Computed values

- ScCoC2, (100)-oriented slab, ca. 12 Å thick, outermost cobalt exchanged for iron: DFT-PBEsol electronic density of states near the Fermi level (within about 0.2 eV) 0.322 states/eV per atom, spin polarization around the Fermi energy -25.64 %, largest atomic spin magnetic moment 1.153 Bohr magnetons
- Ta2VMoC2 (P3m1), neutral Mo interstitial, 24-atom cell, from the pure elements: r2SCAN+SOC (remark: doubtful: it includes the strain energy of another functional's geometry) defect formation enthalpy ΔH_f 5.9 eV
- Cd4ZnSe2Te3 (C2), I dopant on a Te site (ITe) (site 3 of 3), 1 of 9 replaced: DFT-r2SCAN lattice parameter a 6.341 Å, length of lattice vector b 31.79 Å, lattice parameter c 4.462 Å, avg. dopant–NN distance (4 neighbors) 2.995 Å, relative variation of the volume per atom 2.099 %
- ZrRh5Si (P4/mmm), neutral Ar interstitial (Ar_i), 28-atom supercell: DFT-HSE06 electronic density of states near the Fermi level (within about 0.4 eV) 0.534 states/eV per atom